DFT results

Task: estimate the r2SCAN meta-GGA result for Tm4O4(BO3)Cl [P21/c].
Answer: quadrupole coupling size (Cl) 7.23 MHz and highest NQR line (Cl) 3.68 MHz